{"compound": "Zn2C", "space_group": "P63/mmc", "method": "PBEsol", "calculated energy band gap [eV]": 0.00}